When tetragonal Ta2Se8I in I422 is calculated with DFT-PBE (remark: doubtful: it includes the strain energy of another functional's geometry), the ΔHf is -0.54 eV/atom. We ran DFT (r2SCAN) on rhombohedral CSi3 in R3m and found that its DOS within ~0.2 eV of EF is 0.155 states/eV per atom and its average electron speed at the Fermi level is 6.337 10⁵ m/s.